| Formula | Space group | Case | Theory | Remark | Isotropic component of the ¹⁷⁷Hf hyperfine tensor [MHz] | Axial part (A∥ − A_iso)/2 of the ¹⁷⁷Hf hyperfine tensor [MHz] |
|---|---|---|---|---|---|---|
| monoclinic HfO2 | P21/c | In on Hf's site next to Zr on Hf's site, charge +1, spin 1, about C1 symmetry, nucleus: Hf with 7 O at 2.07 to 2.19 Å, 3.71 Å from the atom with the most spin | PBEsol on HSE06 geometries | the isotropic part lacks core polarization | -9.31 | 0.26 |